Computed values

| Crystal | Space group | Method | Result |
|---|---|---|---|
| Hf₅N₂ | C2/c | r²SCAN | elastic constant (C44) 117 GPa; elastic constant (C55) 97.9 GPa; elastic constant (C66) 92.6 GPa; elastic constant (C15) -9.6 GPa; elastic constant (C25) 16.0 GPa; elastic constant (C35) -15.2 GPa |
| La₆Ge₂PSe₃ | C2/m | r2SCAN+rVV10 | elastic constant (C46) -8.8 GPa |
| Ni5Pd | Pmmn | r²SCAN | elastic constant (C11) 285 GPa; elastic constant (C12) 172 GPa; elastic constant (C13) 170 GPa; elastic constant (C22) 348 GPa; elastic constant (C23) 110 GPa; elastic constant (C33) 337 GPa |
| AuZn15 | P-6m2 | r²SCAN | elastic constant (C11) 159 GPa; elastic constant (C12) 67.2 GPa; elastic constant (C13) 90.0 GPa; elastic constant (C33) 93.8 GPa; elastic constant (C44) 55.6 GPa |
| Ni5(PO4)4 | P-1 | r2SCAN+U | elastic constant (C24) 0.4 GPa; elastic constant (C25) 5.6 GPa; elastic constant (C26) 0.6 GPa; elastic constant (C34) 23.6 GPa; elastic constant (C35) -13.3 GPa; elastic constant (C36) 13.1 GPa |
| TaCrP4 | Cm | r²SCAN | elastic constant (C46) 16.5 GPa |
| ZrTaAu | P4/nmm | r²SCAN | elastic constant (C11) 210 GPa; elastic constant (C12) 122 GPa; elastic constant (C13) 129 GPa; elastic constant (C33) 238 GPa; elastic constant (C44) 66.3 GPa; elastic constant (C66) 81.2 GPa |
| Ca₅CuGa₄ | P4/mmm | r²SCAN | elastic constant (C11) 63.7 GPa; elastic constant (C12) 30.7 GPa; elastic constant (C13) 31.6 GPa; elastic constant (C33) 63.7 GPa; elastic constant (C44) 38.0 GPa; elastic constant (C66) 41.0 GPa |